Simulation summary

Compound & Symmetry & Case & Functional & Remark & Result & expt. \\
\hline
AlB$_5$N$_6$ & P3m1 & +0.75% biaxial strain parallel to (0001) & PET-OMAD-S (machine-learned potential) & - & volume 6.7 Å³ per atom & - \\
BaBi2ZrO6 & R-3 & at 1.5 GPa & DFT-r2SCAN & - & static dielectric constant 56.5 & - \\
LiYPdSi & F$\bar{4}$3m & - & AM05 & without LO-TO splitting & highest zone-center phonon frequency 385 cm⁻¹ & - \\
cristobalite-type germania & P4$_1$2$_1$2 & -1% biaxial strain parallel to (100) & revM06 & - & calculated smallest direct gap 7.639 eV & unstrained GeO2 (rutile, P42/mnm): band gap 4.68 eV \\
CsRb3Na4Se2Te2 & I4mm & - & LMBJ & doubtful & hole mass (harmonic mean over directions) 1.508 m_e & - \\
Pb$_3$SnTe$_4$ & Cmmm & - & HSE12s+SOC & doubtful: the gap is so narrow that the bands may be crossed or inverted & calculated band gap 0.12 eV & - \\
ZrAl$_2$Si & I4/mmm & - & SevenNet-l3i5 (machine-learned potential) & - & bulk modulus 106 GPa & - \\
Ti$_2$Pt$_2$AlSb & I$\bar{4}$2d & - & DFT-PBEsol & - & bulk modulus 151 GPa & - \\
TaSTe & F$\bar{4}$3m & - & DFT-PBEsol & - & lowest optical phonon at the zone centre (negative if imaginary) 71.58 cm⁻¹ & - \\
V$_3$Ni$_2$ & I4/mmm & - & DFT-PBEsol & - & lowest optical phonon at the zone centre (negative if imaginary) 116.4 cm⁻¹ & - \\
CsK$_2$TlF$_4$ & Cm & - & DFT-r2SCAN & - & formation energy -2.60 eV per atom & - \\
SrPtF & R$\bar{3}$m & - & DFT-r2SCAN & - & formation energy -2.46 eV per atom & - \\
K$_2$BiRuO$_6$ & Fm$\bar{3}$m & - & SevenNet-0 (machine-learned potential) & - & formation energy -1.19 eV per atom & - \\
NbTi$_3$Sb$_2$P$_2$ & P3m1 & +3% uniaxial strain parallel to [0001] & DFT-r2SCAN & - & lowest optical phonon at the zone centre (negative if imaginary) 93.31 cm⁻¹ & - \\
ordered Cs$_{0.5}$Rb$_{0.5}$S & Imm2 & - & DFT-r2SCAN & without LO-TO splitting & highest zone-center phonon frequency 481 cm⁻¹ & - \\
NiPdIn$_4$ & P4/mmm & - & DFT-HSE06 & - & formation energy -0.37 eV per atom & - \\